Computed values

Formula & Space group & System & measured & Theory & Magnetic moment per atom [Bohr magnetons per atom] \\
\hline
Fe2PdPtTe8 & C2/m & +2% biaxial strain in the (001) plane & - & GGA-PBEsol & 0.16 \\
rhombohedral NiInF₆ & No. 148 & ferromagnetic (0001) sheets with alternating magnetization & - & GGA-PBEsol & 0.00 \\
Co2FeAl & Fm-3m & - & saturation moment per atom = 1.38 μB (at 4.2 or 5 K) & AM05 & 1.23 \\
Nb2CoAl4 & Cm & spins alternating (001) planes & - & r2SCAN+rVV10 & 0.00 \\